Calculations on a (010) slab of ZrTiSiGe [P2_1/m] (3.7 Å thick) with PBE yield a density of electronic states g(E) within roughly 0.2 eV on either side of the Fermi level of 1.037 states/eV per atom.
Calculations on a (110) slab of TiTaGe2Si2 [F222] (6.3 Å thick) with PBEsol yield a density of electronic states g(E) within roughly 0.2 eV on either side of the Fermi level of 0.524 states/eV per atom.
With PBEsol, we obtain for a (010) slab of PtNiSi2 [Pmc2_1] (11.6 Å thick) a density of electronic states g(E) within roughly 0.2 eV on either side of the Fermi level of 0.501 states/eV per atom.
With PBEsol, we obtain for a (110) slab of CsCl-type AlPd (10.8 Å thick) a density of electronic states g(E) within roughly 0.2 eV on either side of the Fermi level of 0.343 states/eV per atom.
With PBEsol+U, we obtain for GdYGe2 [Amm2] a density of electronic states g(E) within roughly 0.2 eV on either side of the Fermi level of 0.521 states/eV per atom, an avg. Fermi velocity v_F of 4.462 10⁵ m/s, a spin polarisation near the Fermi level of -3.05 % and a largest local magnetic moment (spin contribution) of 6.943 μB.
Calculations on a thin film exposing the (001) face of W (with a thickness of about 14 Å) with PBEsol yield a density of electronic states g(E) within roughly 0.2 eV on either side of the Fermi level of 0.717 states/eV per atom.
With LDA, we obtain for a (10-10) slab of η-MgZn2 [P6_3/mmc] (13.4 Å thick) a density of electronic states g(E) within roughly 0.2 eV on either side of the Fermi level of 0.318 states/eV per atom.
Calculations on PdPtSTe [R3m] with rev-vdW-DF2 yield a density of electronic states g(E) within roughly 0.2 eV on either side of the Fermi level of 0.579 states/eV per atom and an avg. Fermi velocity v_F of 6.048 10⁵ m/s.
With PBE, we obtain for the (001) surface of Ta2NbSi6 [C222] (19.8 Å film) a density of electronic states g(E) within roughly 0.2 eV on either side of the Fermi level of 0.577 states/eV per atom.
Calculations on the (11-20) surface of GaBSb2 [R3m] (6.0 Å film) with r2SCAN (remark: doubtful) yield a density of electronic states g(E) within roughly 0.2 eV on either side of the Fermi level of 0.073 states/eV per atom.
With WC, we obtain for a (100) slab of Li2BaGa2 [I4/mmm] (4.9 Å thick) a density of electronic states g(E) within roughly 0.2 eV on either side of the Fermi level of 0.547 states/eV per atom.
With r2SCAN, we obtain for a (11-20) slab of NaMoO2 [R-3m] (7.1 Å thick) a density of electronic states g(E) within roughly 0.2 eV on either side of the Fermi level of 0.186 states/eV per atom.
With r2SCAN, we obtain for a (110) slab of Nb4V2C3 [C2/m] (9.0 Å thick) a density of electronic states g(E) within roughly 0.2 eV on either side of the Fermi level of 0.642 states/eV per atom.
Calculations on a 2D slab of PtTe [R-3m] (4 ML) with r2SCAN+rVV10 yield a density of electronic states g(E) within roughly 0.2 eV on either side of the Fermi level of 0.451 states/eV per atom.
Calculations on a (111) slab of auricupride (Cu3Au) (11.0 Å thick) with WC (remark: doubtful) yield a density of electronic states g(E) within roughly 0.2 eV on either side of the Fermi level of 0.389 states/eV per atom.
Calculations on IrPd2NiGe2 [P-4m2] with PBEsol yield a density of electronic states g(E) within roughly 0.2 eV on either side of the Fermi level of 0.376 states/eV per atom.